With r²SCAN+rVV10, we obtain for anti-bixbyite Mg3P2 a Γ_4ph/Γ_total of heat-carrying phonons at 300 K (r2SCAN, BTE) of 3.9 %.

With DFT (r2SCAN), we obtain for tetragonal Y2Ge2O7 (temperature: 300) a Γ_4ph/Γ_total of heat-carrying phonons at 300 K (r2SCAN, BTE) of 10.0 % and a mean free path above which phonons carry half of the heat at 300 K (Boltzmann transport, r²SCAN) of 41.2 nm.

Calculations on tetragonal Cu3SbSe4 (I-42m, No. 121) (temperature: 300) with r²SCAN+rVV10 yield a Γ_4ph/Γ_total of heat-carrying phonons at 300 K (r2SCAN, BTE) of 15.3 % and a mean free path above which phonons carry half of the heat at 300 K (Boltzmann transport, r²SCAN) of 77.2 nm.

Calculations on CaAl2O4-II (temperature: 300) with DFT (r2SCAN) yield a Γ_4ph/Γ_total of heat-carrying phonons at 300 K (r2SCAN, BTE) of 13.7 % and a mean free path above which phonons carry half of the heat at 300 K (Boltzmann transport, r²SCAN) of 17.0 nm.

Calculations on CuGeAsTe (I212121) (temperature: 300) with r²SCAN+rVV10 yield a Γ_4ph/Γ_total of heat-carrying phonons at 300 K (r2SCAN, BTE) of 10.0 % and a mean free path above which phonons carry half of the heat at 300 K (Boltzmann transport, r²SCAN) of 111.2 nm.

With DFT (r2SCAN), we obtain for orthorhombic MnVO4 (Cmcm, No. 63) (temperature: 300) a Γ_4ph/Γ_total of heat-carrying phonons at 300 K (r2SCAN, BTE) of 4.4 % and a mean free path above which phonons carry half of the heat at 300 K (Boltzmann transport, r²SCAN) of 17.4 nm.

With DFT (r2SCAN), we obtain for orthorhombic Mn3OF5 (Cmmm, No. 65) (temperature: 300) a Γ_4ph/Γ_total of heat-carrying phonons at 300 K (r2SCAN, BTE) of 10.8 % and a mean free path above which phonons carry half of the heat at 300 K (Boltzmann transport, r²SCAN) of 13.1 nm.

With DFT (r2SCAN), we obtain for monoclinic Y2NiMnO6 (P2_1/c, No. 14) (temperature: 300) a Γ_4ph/Γ_total of heat-carrying phonons at 300 K (r2SCAN, BTE) of 4.9 % and a mean free path above which phonons carry half of the heat at 300 K (Boltzmann transport, r²SCAN) of 53.8 nm.

With DFT (r2SCAN), we obtain for FeIrO4 (P2/c) (temperature: 300) a Γ_4ph/Γ_total of heat-carrying phonons at 300 K (r2SCAN, BTE) of 2.7 % and a mean free path above which phonons carry half of the heat at 300 K (Boltzmann transport, r²SCAN) of 56.0 nm.

Calculations on Er2CTe (R-3m) (temperature: 300) with r²SCAN+rVV10 yield a Γ_4ph/Γ_total of heat-carrying phonons at 300 K (r2SCAN, BTE) of 11.3 %, a mean free path above which phonons carry half of the heat at 300 K (Boltzmann transport, r²SCAN) of 20.7 nm and an isotope effect P = κ_pure/κ_nat − 1 on the lattice thermal conductivity at 300 K in vdW-corrected r2SCAN of 5.13 %.

With DFT (r2SCAN), we obtain for cubic Sr4Al6O12Te (I-43m, No. 217) a Γ_4ph/Γ_total of heat-carrying phonons at 300 K (r2SCAN, BTE) of 12.5 %.

With DFT (r2SCAN), we obtain for cubic Co4MnS8 (F-43m, No. 216) (temperature: 300) a Γ_4ph/Γ_total of heat-carrying phonons at 300 K (r2SCAN, BTE) of 4.0 % and a mean free path above which phonons carry half of the heat at 300 K (Boltzmann transport, r²SCAN) of 96.5 nm.

With DFT (r2SCAN), we obtain for cubic ordered InSb0.125As0.875 (F-43m, No. 216) (temperature: 300, grain: 2) a Γ_4ph/Γ_total of heat-carrying phonons at 300 K (r2SCAN, BTE) of 17.0 % and a mean free path above which phonons carry half of the heat at 300 K (Boltzmann transport, r²SCAN) of 335.7 nm.

With DFT (r2SCAN), we obtain for InSb (temperature: 300) a Γ_4ph/Γ_total of heat-carrying phonons at 300 K (r2SCAN, BTE) of 20.4 %, a mean free path above which phonons carry half of the heat at 300 K (Boltzmann transport, r²SCAN) of 324.0 nm and an increase in κ_L from natural abundance to isotopically pure at 300 K in r2SCAN of 0.65 %.

With r²SCAN+rVV10, we obtain for HgIn4Te3 (I-42m) (temperature: 300) a Γ_4ph/Γ_total of heat-carrying phonons at 300 K (r2SCAN, BTE) of 39.7 % and a mean free path above which phonons carry half of the heat at 300 K (Boltzmann transport, r²SCAN) of 2.9 nm.

With DFT (r2SCAN), we obtain for orthorhombic Mg3MnTe4 (Pmm2, No. 25) (temperature: 300) a Γ_4ph/Γ_total of heat-carrying phonons at 300 K (r2SCAN, BTE) of 19.1 %, a mean free path above which phonons carry half of the heat at 300 K (Boltzmann transport, r²SCAN) of 191.6 nm and an increase in κ_L from natural abundance to isotopically pure at 300 K in r2SCAN of 3.48 %.

With DFT (r2SCAN), we obtain for monoclinic MnTaO4 (P2_1/c, No. 14) (temperature: 300) a Γ_4ph/Γ_total of heat-carrying phonons at 300 K (r2SCAN, BTE) of 14.9 % and a mean free path above which phonons carry half of the heat at 300 K (Boltzmann transport, r²SCAN) of 8.2 nm.

With DFT (r2SCAN), we obtain for Li5AlO4 (Pbca) (temperature: 300) a Γ_4ph/Γ_total of heat-carrying phonons at 300 K (r2SCAN, BTE) of 3.9 % and a mean free path above which phonons carry half of the heat at 300 K (Boltzmann transport, r²SCAN) of 33.2 nm.

With r²SCAN+D4, we obtain for orthorhombic GeTe (Cmcm, No. 63) a Γ_4ph/Γ_total of heat-carrying phonons at 300 K (r2SCAN, BTE) of 15.5 %, a mean free path above which phonons carry half of the heat at 300 K (Boltzmann transport, r²SCAN) of 17.1 nm and an isotope effect P = κ_pure/κ_nat − 1 on the lattice thermal conductivity at 300 K in vdW-corrected r2SCAN of 2.56 %.

Calculations on trigonal Ge5Te6 (P-3m1, No. 164) (temperature: 300, grain: 20) with r²SCAN+rVV10 yield a Γ_4ph/Γ_total of heat-carrying phonons at 300 K (r2SCAN, BTE) of 11.8 % and a mean free path above which phonons carry half of the heat at 300 K (Boltzmann transport, r²SCAN) of 10.8 nm.

With r²SCAN+rVV10, we obtain for tetragonal Cu3AsS4 (I-42m, No. 121) (temperature: 300) a Γ_4ph/Γ_total of heat-carrying phonons at 300 K (r2SCAN, BTE) of 14.4 % and a mean free path above which phonons carry half of the heat at 300 K (Boltzmann transport, r²SCAN) of 84.0 nm.

Calculations on Pb2PtO6 (Pnnm) (temperature: 300) with DFT (r2SCAN) yield a Γ_4ph/Γ_total of heat-carrying phonons at 300 K (r2SCAN, BTE) of 8.6 % and a mean free path above which phonons carry half of the heat at 300 K (Boltzmann transport, r²SCAN) of 27.9 nm.

With DFT (r2SCAN), we obtain for tetragonal AgGa2AsSe2 (I-4m2, No. 119) (temperature: 300) a Γ_4ph/Γ_total of heat-carrying phonons at 300 K (r2SCAN, BTE) of 26.1 % and a mean free path above which phonons carry half of the heat at 300 K (Boltzmann transport, r²SCAN) of 12.4 nm.

Calculations on orthorhombic MnScGaS4 (Imma, No. 74) (temperature: 300) with DFT (r2SCAN) yield a Γ_4ph/Γ_total of heat-carrying phonons at 300 K (r2SCAN, BTE) of 7.0 % and a mean free path above which phonons carry half of the heat at 300 K (Boltzmann transport, r²SCAN) of 112.3 nm.

Calculations on monoclinic Ag2CdSiSe2S2 (Pc, No. 7) (temperature: 300) with DFT (r2SCAN) yield a Γ_4ph/Γ_total of heat-carrying phonons at 300 K (r2SCAN, BTE) of 32.8 %.

With DFT (r2SCAN), we obtain for tetragonal LaBiSe (P4/nmm, No. 129) (temperature: 300, grain: 20) a Γ_4ph/Γ_total of heat-carrying phonons at 300 K (r2SCAN, BTE) of 11.3 % and a mean free path above which phonons carry half of the heat at 300 K (Boltzmann transport, r²SCAN) of 15.9 nm.

Calculations on tetragonal CoZnGa2 (P4_2/mnm, No. 136) (temperature: 300) with DFT (r2SCAN) yield a Γ_4ph/Γ_total of heat-carrying phonons at 300 K (r2SCAN, BTE) of 14.1 % and a mean free path above which phonons carry half of the heat at 300 K (Boltzmann transport, r²SCAN) of 29.3 nm.

With DFT (r2SCAN), we obtain for triclinic V2SiO5 (P-1, No. 2) (temperature: 300) a Γ_4ph/Γ_total of heat-carrying phonons at 300 K (r2SCAN, BTE) of 2.4 % and a mean free path above which phonons carry half of the heat at 300 K (Boltzmann transport, r²SCAN) of 76.5 nm.

With r²SCAN+rVV10, we obtain for monoclinic NaMnCl4 (P2/c, No. 13) (temperature: 300) a Γ_4ph/Γ_total of heat-carrying phonons at 300 K (r2SCAN, BTE) of 23.2 % and a mean free path above which phonons carry half of the heat at 300 K (Boltzmann transport, r²SCAN) of 3.1 nm.

With DFT (r2SCAN), we obtain for Na2Mg2Si5O13 (C2/m) (temperature: 300) a Γ_4ph/Γ_total of heat-carrying phonons at 300 K (r2SCAN, BTE) of 15.0 % and a mean free path above which phonons carry half of the heat at 300 K (Boltzmann transport, r²SCAN) of 4.8 nm.

Calculations on tetragonal Ba3Sn2 (P4/mbm, No. 127) (temperature: 300) with DFT (r2SCAN) yield a Γ_4ph/Γ_total of heat-carrying phonons at 300 K (r2SCAN, BTE) of 11.0 % and a mean free path above which phonons carry half of the heat at 300 K (Boltzmann transport, r²SCAN) of 13.0 nm.

Calculations on tetragonal Ag2CdGeTe4 (I-42m, No. 121) (temperature: 300) with DFT (r2SCAN) yield a Γ_4ph/Γ_total of heat-carrying phonons at 300 K (r2SCAN, BTE) of 28.2 % and a mean free path above which phonons carry half of the heat at 300 K (Boltzmann transport, r²SCAN) of 35.1 nm.